{"formula": "α-cristobalite SiO2(101) surface with 4.9 single silanol groups/nm²", "case": "reaction O-H* + WCl6 → O-WCl5* + HCl (first ligand exchange), simulation box cross-sectional area: 1.63 nm2", "xc": "r²SCAN+rVV10", "change in the cell's outward dipole (after the step, with any gaseous product gone, from the surface before the step) [e Å]": -0.06}
{"formula": "Si(110) with a monolayer of H (one on each outermost Si atom)", "case": "etch step (*Si)Si(OH)3 + HF(g) → *SiH + SiF(OH)3(g) (HF breaking the last Si-Si back bond; once the site has reacted with 2 H2O), simulation box with 1.25 nm² in-plane area", "xc": "r²SCAN+rVV10", "remark": "may include the relief of strain in an etched pit", "change in the cell's outward dipole (after the step, with any gaseous product gone, from the surface before the step) [e Å]": -0.08}
{"formula": "β-Si3N4(0001) with F and NH coverages of 6.0 and 6.0 nm⁻²", "case": "etch step (*N)2SiF2 + HF(g) + H2O(g) → (*N)SiF3 + *NH + H2O(g) (HF breaking the Si-N back bond, with H2O as the proton's relay; once the site has reacted with 1 HF; the site also has a dative bond to *NH2), simulation box with 1.50 nm² in-plane area", "xc": "r²SCAN+rVV10", "remark": "other bonds change too", "change in the cell's outward dipole (after the step, with any gaseous product gone, from the surface before the step) [e Å]": 0.09}